{"compound": "BaLi2Se2", "space_group": "I4/mmm", "method": "PET-OMAD-S (machine-learned potential)", "C44 [GPa]": 20.41, "Poisson's ratio ν_H in the Hill approximation": 0.248, "polycrystalline longitudinal sound velocity [km/s]": 3.885, "shear sound speed (polycrystalline) [km/s]": 2.249, "Debye characteristic temperature from elastic data [K]": 263.9}
{"compound": "WCu2Ag", "space_group": "P4/mmm", "method": "PET-MAD-S 1.6 (machine-learned potential)", "C44 [GPa]": 96.89, "Poisson's ratio ν_H in the Hill approximation": 0.334, "polycrystalline longitudinal sound velocity [km/s]": 4.428, "shear sound speed (polycrystalline) [km/s]": 2.212, "Debye characteristic temperature from elastic data [K]": 307.2}
{"compound": "Mg3AlGaO6", "space_group": "R3m", "method": "MACE-MPA-0 (machine-learned potential)", "C44 [GPa]": 52.39, "Poisson's ratio ν_H in the Hill approximation": 0.369, "polycrystalline longitudinal sound velocity [km/s]": 7.574, "shear sound speed (polycrystalline) [km/s]": 3.446, "Debye characteristic temperature from elastic data [K]": 515.8}
{"compound": "Hg2Cd2S3Te", "space_group": "R3m", "method": "DFT-PBEsol", "C44 [GPa]": 12.32, "Poisson's ratio ν_H in the Hill approximation": 0.376, "polycrystalline longitudinal sound velocity [km/s]": 3.361, "shear sound speed (polycrystalline) [km/s]": 1.500, "Debye characteristic temperature from elastic data [K]": 167.7}
{"compound": "tetragonal AgInS2", "method": "DFT-PBEsol", "C44 [GPa]": 23.23, "maximum phonon frequency at Γ (simulation cell) [cm-1]": 311.7, "Poisson's ratio ν_H in the Hill approximation": 0.381, "polycrystalline longitudinal sound velocity [km/s]": 4.125, "shear sound speed (polycrystalline) [km/s]": 1.808, "Debye characteristic temperature from elastic data [K]": 211.2, "experiment": "Debye temperature 201 K (chalcopyrite)"}
{"compound": "TiAg2", "space_group": "P4/nmm", "method": "PET-MAD-S 1.6 (machine-learned potential)", "C44 [GPa]": 63.09, "Poisson's ratio ν_H in the Hill approximation": 0.315, "polycrystalline longitudinal sound velocity [km/s]": 4.386, "shear sound speed (polycrystalline) [km/s]": 2.280, "Debye characteristic temperature from elastic data [K]": 294.2}
{"compound": "Hf2GeSb3", "space_group": "P-4m2", "method": "PET-OMat-S (machine-learned potential)", "C44 [GPa]": 47.33, "Poisson's ratio ν_H in the Hill approximation": 0.258, "polycrystalline longitudinal sound velocity [km/s]": 4.081, "shear sound speed (polycrystalline) [km/s]": 2.331, "Debye characteristic temperature from elastic data [K]": 272.7}
{"compound": "Ti4AgC2Sb", "space_group": "P-6m2", "method": "PET-OMat-S (machine-learned potential)", "C44 [GPa]": 44.83, "Poisson's ratio ν_H in the Hill approximation": 0.300, "polycrystalline longitudinal sound velocity [km/s]": 5.644, "shear sound speed (polycrystalline) [km/s]": 3.018, "Debye characteristic temperature from elastic data [K]": 409.5}